DFT results

With r²SCAN+D3(BJ), we obtain for VNb4N5 (P-6m2, no. 187) a density of electronic states g(E) within roughly 0.4 eV on either side of the Fermi level of 0.148 states/eV per atom.